DFT results

| Formula | Space group | Method | min. optical phonon freq. at Γ (imag. as negative) [cm-1] |
|---|---|---|---|
| AgAuTl2Te8 | P-1, No. 2 | PET-MAD-S 1.6 (machine-learned potential) | 17.45 |
| SrMg2Cd2 | I4/mmm, No. 139 | PET-OMat-S (machine-learned potential) | 73.67 |